Simulation summary

At the r2SCAN+rVV10 level, antipolar orthorhombic (Pbca) Hf0.5Zr0.5O2 with Dy on 12.5% of the cation sites and compensating vacancies on 3.12% of the O sites (stress-free, one quasi-random Hf14Zr14Dy4O62 cell) shows a volume per cation site of 34.16 Å3.
At the r2SCAN+rVV10 level, (Mg, Zr)-codoped w-AlN with Mg on 8.33% and Zr on 8.33% of cation sites ((0001) film, equibiaxial strain -2%, one SQS realization, cell contents Al40Mg4Zr4N48) shows a volume per cation site of 21.27 Å3, a unit-cell c/a ratio of 1.632, a mean u parameter of 0.3795 and a mean of the two in-plane normal stresses (positive in tension) of -8.8 GPa.
At the r2SCAN+rVV10 level, polar o-Hf0.5Zr0.5O2 with 6.25% of the cations replaced by La and 1.56% of the O sites left vacant as compensation (in-plane lattice fixed to the polar phase's (111) plane at +1% biaxial strain, most stable orientation of this phase, one Hf15Zr15La2O63 special quasirandom structure) shows a volume per cation site of 34.56 Å3 and a mean of the two in-plane normal stresses (positive in tension) of 3.5 GPa.
At the r2SCAN+rVV10 level, Y-doped wurtzite GaN with Y on 8.33% of cation sites ((0001) layer under equibiaxial strain of 0%, one Ga44Y4N48 special quasi-random cell, domain-wall-free polarity inversion through the h-BN-like layered structure) shows an average volume per cation in the transition-state structure of 23.13 Å3, a c/a ratio at the transition state of 1.583 and a computed band gap Eg (at the transition state) of 2.26 eV.
According to r2SCAN+rVV10, tetragonal P42/nmc ZrO2 with Be substituting 3.12% of the cation sites and charge-compensating vacancies on 1.56% of the O sites (in-plane lattice fixed to the polar phase's (111) plane at -2% biaxial strain, most stable orientation of this phase, one Zr31BeO63 special quasirandom structure) has a volume per cation site of 33.34 Å3 and a mean of the two in-plane normal stresses (positive in tension) of -2.2 GPa.
According to r2SCAN+rVV10, tetragonal P42/nmc HfO2 with Sn substituting 6.25% of the cations (in-plane lattice fixed to the polar phase's (001) plane at -2% biaxial strain, most stable orientation of this phase, one Hf30Sn2O64 special quasirandom structure) (remark: the tetragonal cell is distorted, and is tetragonal only on average) has a volume per cation site of 33.07 Å3 and a mean of the two in-plane normal stresses (positive in tension) of -5.1 GPa.
At the r2SCAN+rVV10 level, layered hexagonal (held flat) Al0.75Sc0.25N with La on 16.7% of the cation sites (clamped to the wurtzite phase's (0001) plane at +2% biaxial strain, one quasi-random Al28Sc12La8N48 cell) shows a volume per cation site of 24.21 Å3, a unit-cell c/a ratio of 1.384 and a mean of the two in-plane normal stresses (positive in tension) of -9.9 GPa.
According to r2SCAN+rVV10, polar o-HfO2 with 6.25% of the cations replaced by Mg and 3.12% of the O sites left vacant as compensation (σ = 0, single SQS configuration, Hf30Mg2O62) has a volume per cation site of 33.07 Å3 and a mean polar displacement of the anions from their fluorite sites of 0.250 Å.